[MACE-MPA-0 (machine-learned potential)] Co3RhNi2 in P3m1: ΔE_f = 0.06 eV per atom
[rSCAN] Pt₃Te₂ in Cmcm, No. 63 (remark: doubtful: it includes the strain energy of another functional's geometry): ΔE_f = -0.07 eV per atom
[PET-OMat-S (machine-learned potential)] Ir₂Mo₂Si₃Ge in P4mm, No. 99: ΔE_f = -0.19 eV per atom
[SOGGA] SrAu₄Bi₄ in I4/m, No. 87 (remark: doubtful: it includes the strain energy of another functional's geometry): ΔE_f = -0.21 eV per atom
[PBEsol+D3(BJ)] TeAsBr in C2/m, No. 12 (remark: doubtful: it includes the strain energy of another functional's geometry): ΔE_f = -0.31 eV per atom
[MACE-MPA-0 (machine-learned potential)] FePt₃Ni₁₂ in P4/mmm, No. 123: ΔE_f = -0.07 eV per atom
[r2SCAN] BeHgCuSe₃ in Imm2, No. 44: ΔE_f = -0.39 eV per atom
[LDA] RbInAs in C2/m, No. 12 (remark: doubtful: it includes the strain energy of another functional's geometry): ΔE_f = -0.44 eV per atom